{"compound": "distorted 1T-NbTe2", "system": "spin-paired calculation", "method": "r2SCAN+rVV10", "density [g/cc]": 7.23, "E_coh [eV atom⁻¹]": 4.47, "total DOS at the Fermi energy [per eV per atom]": 0.36, "measured": "NbTe2 (C2/m): density = 7.6 g/cm³"}
{"compound": "WC-type VN", "method": "r2SCAN", "density [g/cc]": 6.36, "energy above the convex hull of competing phases [meV per atom]": -188, "E_coh [eV atom⁻¹]": 6.09, "total DOS at the Fermi energy [per eV per atom]": 0.10, "measured": "VN (Fm-3m): density = 6.13 g/cm³ (298 K); VN (rock-salt, Fm-3m): cohesive energy = 6.25 eV per atom"}